1. β-silicon nitride, manganese substituting for silicon (Mn_Si), charge +1, spin 1, about Cs symmetry: DD-PBE0 on HSE06 geometries net spin on all the Mn atoms 2.02 electrons, net spin on all the N atoms -0.08 electrons, net spin on all the Si atoms 0.06 electrons
2. diamond cubic silicon (Fd-3m, cubic), manganese interstitial (Mn_i), charge 0, spin 3/2, about C3v symmetry: r2SCAN on HSE06 geometries net spin on all the Mn atoms 3.19 electrons, net spin on all the Si atoms -0.19 electrons